Crystal & Space group & System & Functional & Remark & Result & expt. \\
\hline
rubidium hexafluorotantalate & Fm$\bar{3}$m & +1% strain applied along the [111] axis & r2SCAN meta-GGA & doubtful: two programs disagree under PBEsol & lowest optical phonon frequency at Γ (imaginary shown as negative) 14.44 1/cm & - \\
VGa$_{3}$ & I4/mmm & - & GGA-PBEsol & - & C$_{13}$ 55.67 GPa; C$_{33}$ 257.1 GPa; C$_{44}$ 81.38 GPa; Poisson's ratio (Voigt–Reuss–Hill average) 0.219; longitudinal wave velocity of the polycrystalline aggregate 5.743 km/s; aggregate shear-wave velocity V$_{S}$ 3.445 km/s & - \\
YScAl$_{4}$ & F$\bar{4}$3m & - & MACE-MPA-0 (machine-learned potential) & - & V/N 19.3 A^3/atom & - \\
gallium oxide & R3m & ε$_{biax}$ = -1.5% in the (0001) plane & B1WC & - & computed direct gap E$_{g}$,dir 3.681 eV & unstrained Ga2O3 (β, C2/m): smallest direct gap 4.9 eV (ARPES) \\